r2SCAN+rVV10 run on LiNpSn2Cl8 (P-1, no. 2) finished: Li–Cl nearest-neighbor distance = 2.50 Å, Sn–Cl nearest-neighbor distance = 2.58 Å, Np–Cl nearest-neighbor distance = 2.72 Å